First-principles data

We ran r²SCAN+rVV10 on the band of the Si-O stretch of OH bonded to Si (mixed with the motion of the slab's own bonds; symmetric Si-O stretch of OH bonded to Si; 4 modes per cell) at the reacting site before the step O-H* + HfCl4 → O-HfCl3* + HCl on amorphous SiO2 with 4.1 OH per nm² (1.5 nm² cell) (remark: such values missed their lab check in r2SCAN+rVV10; one small patch, and a learned potential made the glass) and found that its lowest harmonic normal-mode frequency within the band is 931 cm^-1, its max. harmonic freq. in the band is 981 cm^-1, its harmonic vibrational wavenumber for light polarised along the surface normal is 970 cm^-1 and its IR frequency in the harmonic approximation, with the E-field along the surface is 950 cm^-1.
When the band of the bend of SiH bonded to three Si (8 modes per cell) at the reacting site after the step SiHCl3(g) → SiCl3* + H* (at two bonded surface atoms (bare Si and bare Si)) on otherwise H-covered Si(110) (1.3 nm² cell) is calculated with r²SCAN+rVV10 (remark: the product may have lower forms), the lowest harmonic normal-mode frequency within the band is 609 cm^-1 and the max. harmonic freq. in the band is 661 cm^-1.